Simulation summary

[DFT-PBEsol] CaZnAs [C2/m]: S-wave velocity of the polycrystalline material = 2.441 km s⁻¹, Debye temperature ΘD from the average sound velocity = 289.3 K
[HSE12s] hexagonal CsVCl3 [P63/mmc]: largest atomic spin magnetic moment = 2.690 μB [measured: ordered moment = 1.97 μB (CsNiCl3 type, for V)]
[DFT (r2SCAN)] Sr4CaZn [P4/mmm], -1.2% isotropic strain within the (001) plane: atomic volume = 43.9 A^3/atom
[DFT-PBEsol] VCu8 [I4/mmm], in the unit cell of VRh8: average DOS within approximately ±0.2 eV of the Fermi level = 0.793 states/eV per atom, spin polarization P close to the Fermi level = 38.41 %, largest atomic spin magnetic moment = 2.119 μB
[DFT (r2SCAN)] Ir5Ni3 [I-4m2], -1.6% isotropic strain within the (001) plane: atomic volume = 12.8 A^3/atom
[mTASK] Zr2SOH2Br2 [Pm], strained +3.6% in shear between [100] and [010]: strong-absorption edge at α = 10 × 10⁴ cm⁻¹ = 3.707 eV, power reflection coefficient at 589 nm = 16.56 %, 589 nm refractive index = 2.373, imaginary refractive index (589 nm) = 0.000, 193 nm refractive index = 2.500, imaginary refractive index (193 nm) = 1.640
[SevenNet-l3i5 (machine-learned potential)] LuBiO2 [R-3m], uniaxially strained by -1.5% along [0001]: atomic volume = 17.3 A^3/atom
[rVV10] SrPtCl6 [R-3m], in the unit cell of SrPtBr6 (remark: doubtful): electron band mass = 0.55 mₑ
[DFT (LDA)] TiIr2B4 [Immm]: average DOS within approximately ±0.2 eV of the Fermi level = 0.331 states/eV per atom
[MGGAC] La4Pb2O [I4/mmm], uniaxially strained by -3.6% along [100]: average DOS within approximately ±0.2 eV of the Fermi level = 1.063 states/eV per atom
[rev-vdW-DF2] BiAs2InSe2Te4 [Pm]: formation energy = -0.12 eV/atom
[SevenNet-0+D3(BJ) (machine-learned potential)] RbLi3S2 [C2/m]: Hill-averaged shear modulus GH = 15.27 GPa, VRH Young's modulus = 38.79 GPa, Hill-averaged Poisson ratio = 0.270, vL (polycrystal) = 4.470 km s⁻¹, S-wave velocity of the polycrystalline material = 2.510 km s⁻¹, Debye temperature ΘD from the average sound velocity = 309.2 K
[DFT (r2SCAN)] RuPd2NiSi4 [Pm]: formation energy = -0.53 eV/atom
[WC] Hf4GaGeC2 [P-6m2]: average DOS within approximately ±0.2 eV of the Fermi level = 0.333 states/eV per atom
[BEEF-vdW] Ba2IrHgN [P4/mmm]: atomic volume = 26.9 A^3/atom
[WC] CoFeAs [F-43m]: net magnetization = 0.39 Bohr magnetons per atom
[rev-vdW-DF2] Sn8TeO7 [Cm]: formation energy = -1.17 eV/atom
[DFT (r2SCAN)] K2TeBrCl5 [I4mm]: atomic volume = 30.2 A^3/atom
[DFT (r2SCAN)] TaTi2 [Fd-3m]: net magnetization = 0.69 Bohr magnetons per atom
[PET-OMAD-S (machine-learned potential)] Rb3KIn4Bi4H4 [R3m]: Hill-averaged shear modulus GH = 10.32 GPa, VRH Young's modulus = 26.28 GPa, elastic tensor component C11 = 42.01 GPa, elastic tensor component C12 = 18.53 GPa, elastic tensor component C13 = 8.37 GPa, elastic tensor component C33 = 27.01 GPa
[GW (G0W0 from HSE06)] chalcopyrite ZnSiAs2 [I-42d]: calculated energy band gap = 1.88 eV [measured: band gap = 1.7 eV (chalcopyrite, 298 K)]
[MACE-MPA-0 (machine-learned potential)] CoNiCu3Al5 [P4mm]: atomic volume = 12.5 A^3/atom
[DFT (r2SCAN)] MgZn6Se5Te2 [R3m]: electron band mass = 0.13 mₑ
[PET-OMat-S (machine-learned potential)] ReZrSe4 [Cmmm]: atomic volume = 24.3 A^3/atom
[HSE06+D3] C18H12P4 [P-1], under an applied pressure of 1 GPa: unit-cell edge length a = 5.366 Å, lattice constant b = 7.860 Å, lattice parameter c = 10.04 Å, crystallographic density Dx = 1.445 g/cm3, mean distance to the closest neighbouring atom = 1.200 Å, shortest C–X distance (X in the first shell) = 1.080 Å
[DFT (r2SCAN)] LuPtSi [I4_1md]: formation energy = -1.22 eV/atom
[DFT (r2SCAN)] Lu2ZnGe2 [Immm]: atomic volume = 19.8 A^3/atom
[DFT (r2SCAN)] HfMo8 [I4/mmm]: crystallographic density Dx = 10.82 g/cm3, mean distance to the closest neighbouring atom = 2.702 Å, unit-cell edge length a = 9.560 Å, lattice parameter c = 3.178 Å, average distance from the Hf site to its 8 nearest neighbors = 2.818 Å
[DFT-PBEsol] MnNi5Ga4 [P4/mmm]: minimum optical phonon frequency ω_min at the Γ point (imaginary modes negative) = 73.41 cm^-1
[DFT-PBEsol] La4Bi3Te [Pmmm]: atomic volume = 34.6 A^3/atom
[hybrid DFT (HSE06)] Hf2CrMn [Fm-3m], uniaxially strained by -2% along [111]: net magnetization = 0.73 Bohr magnetons per atom
[SevenNet-0+D3(BJ) (machine-learned potential)] Zn2CdS3 [Cmc2_1]: formation energy = -0.80 eV/atom